DFT results

At the PET-OMat-S (machine-learned potential) level, Al3Ga3In2N8 [Pm, no. 6] (biaxial ε_∥ = -3%, (001) plane) shows an energy relative to the unstrained cell of 25.61 meV/atom and a mean in-plane stress, positive in tension of -11.68 GPa.